Computed values

formula  system  theory  remark  result
Si  defect pair of N at an interstitial site and a Sb substitutional, charge 0, Cs symmetry, local vibrational mode: the 2nd highest of 3  HSE06 at r²SCAN's lattice  -  harmonic wavenumber for a supercell of 64 lattice sites with single-k-point sampling 687 cm-1
α-cristobalite SiO₂(101) slab bearing 4.9 single silanols (≡Si-OH) per square nanometer of surface  band of the torsion of OH bonded to Si (one mode per cell) at the reacting site before the step O-Hf(C5H5)(NMe2)2* → O-HfH(C5H5)(NMe2)* + MeN=CH2 (earlier: HfCp(NMe2)3 binds at O-H and loses NMe2 as HNMe2), in-plane cell area of 1.6 nm²  r²SCAN+rVV10  such values missed their lab check in r2SCAN+rVV10  harmonic wavenumber 1019 cm-1; harmonic frequency with H replaced by D 728 cm-1